Simulation summary

According to r2SCAN+rVV10, monoclinic (P21/c) ZrO2 with Ge on 6.25% of the cation sites (clamped to the polar phase's (001) plane at +3% biaxial strain, in its own lowest orientation, one quasi-random Zr30Ge2O64 cell) has a mean Bader charge of Ge of 2.50 e, a mean Bader charge of Zr of 2.68 e and a mean Bader charge of O of -1.34 e.
At the r2SCAN+rVV10 level, monoclinic P21/c Hf0.5Zr0.5O2 doped with 6.25% Ge on the cation sites (+3% biaxial strain relative to the polar phase's (001) plane, lowest-energy orientation for this phase, one Hf15Zr15Ge2O64 SQS cell) shows a mean Bader charge of Ge of 2.51 e, a mean Bader charge of Hf of 2.72 e, a mean Bader charge of Zr of 2.68 e and a mean Bader charge of O of -1.35 e.